CH3CH2I* → CH2CH2I* + H* on Mo(110) already carrying 1.7 × 10¹⁴ C6H6/cm², 1.75 nm² surface supercell by harmonic transition-state theory on optB88-vdW//rev-vdW-DF2 (remark: the same calculation in rev-vdW-DF2 missed its lab check on clean surfaces' barriers; the saddle is mainly another motion than the bond's breaking; may be too fast, as any rise to the separated fragments isn't counted; a reactant or product has no intact minimum; further bonds break past the saddle) → log10 of the forward rate constant in s⁻¹ (200 °C) 13.0, log10 of the forward rate constant in s⁻¹ (300 °C) 12.9, log10 of the forward rate constant in s⁻¹ (400 °C) 12.9
reaction Ti(N(CH3)2)2(Cp)* → Ti(N(CH3)2)2* + (Cp)* on Si/Ti-terminated C54-TiSi2(131) (axes a < b < c) by harmonic transition-state theory on RPBE//rev-vdW-DF2 → log10 of the forward rate constant in s⁻¹ (200 °C) -7.5, log10 of the forward rate constant in s⁻¹ (300 °C) -3.8, log10 of the forward rate constant in s⁻¹ (400 °C) -1.2, log10 of the backward rate constant in s⁻¹ (300 °C, per site at unit coverages) -13.7
surface reaction SiH2I2_ads → SiH2I_ads + I_ads on Ti5Si3(0001), Si/Ti termination by harmonic transition-state theory on rev-vdW-DF2 (remark: this method missed its lab check on barriers; the program warned about an electronic state; an adsorbate has partly split; it probably has a faster way to split) → log10 of the forward rate constant in s⁻¹ (200 °C) 9.0, log10 of the forward rate constant in s⁻¹ (300 °C) 9.6, log10 of the forward rate constant in s⁻¹ (400 °C) 10.0
reaction dmap* → CH3N(CH3)CH2C(CH3)O* + H* on Al/Ni-terminated NiAl(110) precovered with 6.4 O per nm², 0.94 nm² cell, dmap: 1-dimethylamino-2-propoxide by harmonic transition-state theory on optB88-vdW//rev-vdW-DF2 (remark: the same calculation in rev-vdW-DF2 missed its lab check on clean surfaces' barriers; the barrier may be too high, as the path starts above the reactants' lowest state; the surface itself rearranges; the search may have missed a lower arrangement of the layer) → log10 of the forward rate constant in s⁻¹ (200 °C) 0.7, log10 of the forward rate constant in s⁻¹ (300 °C) 3.1, log10 of the forward rate constant in s⁻¹ (400 °C) 4.8
the reaction Al(CH3)3* → Al(CH3)2* + CH3* on Ru(10-15) precovered with 1.8 acac per nm², 1.69 nm² cell, acac: acetylacetonate by harmonic transition-state theory on rev-vdW-DF2 (remark: this method missed its lab check on clean surfaces' barriers; may be too fast, as any rise to the separated fragments isn't counted) → log10 of the forward rate constant in s⁻¹ (200 °C) 12.3, log10 of the forward rate constant in s⁻¹ (300 °C) 12.4, log10 of the forward rate constant in s⁻¹ (400 °C) 12.4, log10 of the reaction probability per collision from the gas (300 °C, if the layer doesn't block it) 0.0
reaction Ir(EtCp)(chd)* → Ir(cyclo[C(CHCH3)CHCHCHCH])(chd)* + H* on Ir(111) precovered with 5.6 CO per nm², 1.61 nm² cell, chd: 1,3-cyclohexadiene by harmonic transition-state theory on RPBE//rev-vdW-DF2 (remark: may be too fast, as any rise to the separated fragments isn't counted; the reactant is unbound in this method, so this means little) → log10 of the forward rate constant in s⁻¹ (200 °C) 1.8, log10 of the forward rate constant in s⁻¹ (300 °C) 3.7, log10 of the forward rate constant in s⁻¹ (400 °C) 5.1
reaction Rh(CH2CHCHCH2)(Cp)* + H* → Rh(CH2CHCHCH2)* + CpH* on Rh(111) precovered with 12.7 H per nm², 1.57 nm² surface supercell by harmonic transition-state theory on RPBE//rev-vdW-DF2 (remark: an adsorbate's ring lies on the surface, and has nearly left its metal; an adsorbed state may be short-lived; the barrier may be too low, as DFT didn't follow the whole path; may be too fast, as any rise to the separated fragments isn't counted) → log10 of the forward rate constant in s⁻¹ (200 °C, per site at unit coverages) 6.0, log10 of the forward rate constant in s⁻¹ (300 °C, per site at unit coverages) 7.3, log10 of the forward rate constant in s⁻¹ (400 °C, per site at unit coverages) 8.2
reaction Ni(Cp)* + H* → Ni* + CpH* on Ni/Si-terminated NiSi(010) (axes b < a < c) by harmonic transition-state theory on optB88-vdW//rev-vdW-DF2 (remark: the same calculation in rev-vdW-DF2 missed its lab check on barriers; the surface itself rearranges; the saddle is only one stage's, and another may be higher; DFT didn't follow the whole path) → log10 of the forward rate constant in s⁻¹ (200 °C, per site at unit coverages) 3.0, log10 of the forward rate constant in s⁻¹ (300 °C, per site at unit coverages) 4.7, log10 of the forward rate constant in s⁻¹ (400 °C, per site at unit coverages) 5.8, log10 of the backward rate constant in s⁻¹ (300 °C, per site at unit coverages) 3.5
surface reaction HN(CH3)2_ads → N(CH3)2_ads + H_ads on RuAl(110), Al/Ru termination by harmonic transition-state theory on RPBE//rev-vdW-DF2 → log10 of the forward rate constant in s⁻¹ (200 °C) 4.0, log10 of the forward rate constant in s⁻¹ (300 °C) 5.7, log10 of the forward rate constant in s⁻¹ (400 °C) 6.9, log10 of the backward rate constant in s⁻¹ (300 °C, per site at unit coverages) 6.9, log10 of the reaction probability per collision from the gas (300 °C) -7.9
the reaction Co(tmeda)Cl2* → Co(CH3N(CH2)CH2CH2N(CH3)CH3)Cl2* + H* on Co/Si-terminated CoSi(100) precovered with 14.1 Si per nm², 1.56 nm² cell, tmeda: tetramethylethylenediamine by harmonic transition-state theory on rev-vdW-DF2 (remark: this method missed its lab check on clean surfaces' barriers; the surface itself rearranges; an adsorbed state may be short-lived; may be too fast, as any rise to the separated fragments isn't counted) → log10 of the forward rate constant in s⁻¹ (200 °C) -2.7, log10 of the forward rate constant in s⁻¹ (300 °C) 0.3, log10 of the forward rate constant in s⁻¹ (400 °C) 2.4
*CCHCHCC → *CHCC + *CHC on the Si-terminated (110) facet of Mo5Si3 by harmonic transition-state theory on r2SCAN+rVV10//rev-vdW-DF2 (remark: the same calculation in rev-vdW-DF2 missed its lab check on barriers) → log10 of the forward rate constant in s⁻¹ (200 °C) -6.9, log10 of the forward rate constant in s⁻¹ (300 °C) -3.4, log10 of the forward rate constant in s⁻¹ (400 °C) -0.9, log10 of the backward rate constant in s⁻¹ (300 °C, per site at unit coverages) 1.3
CH3I* → CH3* + I* on the Al-terminated D0₂₃ ZrAl3(110) surface by harmonic transition-state theory on optB88-vdW//rev-vdW-DF2 (remark: the same calculation in rev-vdW-DF2 missed its lab check on barriers) → log10 of the forward rate constant in s⁻¹ (200 °C) 7.9, log10 of the forward rate constant in s⁻¹ (300 °C) 8.6, log10 of the forward rate constant in s⁻¹ (400 °C) 9.2, log10 of the backward rate constant in s⁻¹ (300 °C, per site at unit coverages) -8.0, log10 of the reaction probability per collision from the gas (300 °C) -1.8
reaction Hacac* → acac* + H* on Al/Cu-terminated η2-CuAl(001) (axes b < c < a), Hacac: acetylacetone (enol), acac: acetylacetonate by harmonic transition-state theory on rev-vdW-DF2 (remark: this method missed its lab check on barriers; the surface itself rearranges) → log10 of the forward rate constant in s⁻¹ (200 °C) 6.4, log10 of the forward rate constant in s⁻¹ (300 °C) 7.6, log10 of the forward rate constant in s⁻¹ (400 °C) 8.4, log10 of the backward rate constant in s⁻¹ (300 °C, per site at unit coverages) 2.9, log10 of the reaction probability per collision from the gas (300 °C) 0.0
*Si2H6 + *Cl → *SiH3SiH2 + *HCl on tetragonal MoSi2(112), Si-terminated, with 4.8 Cl/nm² preadsorbed, 1.24 nm² surface supercell by harmonic transition-state theory on r2SCAN+rVV10//rev-vdW-DF2 (remark: the same calculation in rev-vdW-DF2 missed its lab check on clean surfaces' barriers; the surface itself rearranges; the layer rearranges into a higher form than its reference, and a lower one may exist) → log10 of the forward rate constant in s⁻¹ (200 °C, per site at unit coverages) -0.6, log10 of the forward rate constant in s⁻¹ (300 °C, per site at unit coverages) 1.8, log10 of the forward rate constant in s⁻¹ (400 °C, per site at unit coverages) 3.5, log10 of the backward rate constant in s⁻¹ (300 °C, per site at unit coverages) 6.2
elementary step H2* → 2 H* on the Si termination of tetragonal WSi2(112) at a precoverage of 9.6 H nm⁻², 1.24 nm² surface supercell by harmonic transition-state theory on RPBE//rev-vdW-DF2 → log10 of the forward rate constant in s⁻¹ (200 °C) -5.8, log10 of the forward rate constant in s⁻¹ (300 °C) -3.2, log10 of the forward rate constant in s⁻¹ (400 °C) -1.4, log10 of the reaction probability per collision from the gas (300 °C, if the layer doesn't block it) -15.2
the reaction Ni(CH2CHCH2)(Cp)* → Ni(CH2CHCH2)* + (Cp)* on Ni-terminated δ-Ni2Si(100) (axes b < a < c) precovered with 5.7 CH3 per nm², 1.05 nm² cell by harmonic transition-state theory on r2SCAN+rVV10//rev-vdW-DF2 (remark: the same calculation in rev-vdW-DF2 missed its lab check on clean surfaces' barriers; the layer rearranges into a higher form than its reference, and a lower one may exist; no saddle, and the path may rise further; may be too fast, as any rise to the separated fragments isn't counted) → log10 of the forward rate constant in s⁻¹ (200 °C) 3.5, log10 of the forward rate constant in s⁻¹ (300 °C) 5.1, log10 of the forward rate constant in s⁻¹ (400 °C) 6.2